We ran MVS on the VMo2 (0 0 1) surface (I4/mmm, No. 139) (13.8-Å-thick slab) and found that its density of electronic states g(E) within roughly 0.2 eV on either side of the Fermi level is 1.089 states/eV per atom. When Nb2WMo6 (C2/m, No. 12) is calculated with HSE06, the density of electronic states g(E) within roughly 0.2 eV on either side of the Fermi level is 0.408 states/eV per atom. When a (100) film of HfNbPd (about 8 Å thick (on the ordered crystal's own axes)) is calculated with PBEsol, the density of electronic states g(E) within roughly 0.2 eV on either side of the Fermi level is 0.843 states/eV per atom. When a (100)-oriented film of CaPtAl (thickness ~7 Å, Si replacing the outermost Al atoms) is calculated with LDA, the density of electronic states g(E) within roughly 0.2 eV on either side of the Fermi level is 0.395 states/eV per atom.